Simulation summary

## amorphous Si28B6P4O75 (BPSG, 3 B : 2 P : 14 Si), reaction P-O + H2 → P-H + H-O of one molecule with one P-O bond, at one 1.57 Å bond picked as typical, with the attacked P bonded to 4 O, and the leaving O to 1 P and 1 Si at an angle of 128° to the bond, at the transition state
r2SCAN+rVV10 results
remark: the glass is a bond-switching model; the highest of 2 saddles; the H passes by way of another atom; a higher saddle may lie on the way
imaginary vibrational frequency with the remaining glass atoms frozen: 1514 cm⁻¹
d(P–O) between the attacked and leaving atoms: 1.61 Å
P–H distance (attacked atom to the molecule's attacking atom): 1.79 Å
r(attacking H···transferred H): 1.08 Å
distance between the leaving O and the transferred H: 3.20 Å

## hydrogenated amorphous silicon carbon nitride (SiCN:H) with 39 at.% H (model composition Si36N22C28H54), reaction Si-H + H2S → Si-SH + H2 of one molecule with one Si-H bond, at one 1.5 Å bond picked for a low transition state, with the attacked Si bonded to 2 H, 1 N and 1 C, and the leaving H to 1 Si, at the transition state
r2SCAN+rVV10 results
remark: the glass is a bond-switching model
imaginary vibrational frequency with the remaining glass atoms frozen: 819 cm⁻¹
d(Si–H) between the attacked and leaving atoms: 1.77 Å
internuclear distance r between the attacked silicon and the sulfur of the attacking molecule: 2.71 Å
distance between the S of the molecule and the transferred H: 1.80 Å
H···H separation (leaving atom to transferred atom): 0.92 Å